Computed values

At the PBEsol ΔSCF on r2SCAN geometries level, Ba on Hf's site next to Sr on Hf's site in monoclinic HfO2 [P21/c] (charge -2, on the O site with 3 Hf at 2.04 to 2.14 Å, atom: Ba with 8 O at 2.35 to 3.29 Å, part of the defect) (remark: such values missed their lab check, which had only other elements) shows a Ba 3d XPS chemical shift vs. Ba on the Hf site (q = -2) of 1.12 eV.